formula; symmetry; case; theory; gallium vacancy energy E_vac with the random-phase approximation (RPA) correction [eV]
zinc-blende GaAs; F-43m; neutral Ga vacancy; r²SCAN+rVV10 with the RPA's correction; 3.71
Ga2SbP; I-42d; neutral missing Ga atom; r²SCAN with the RPA's correction; 3.46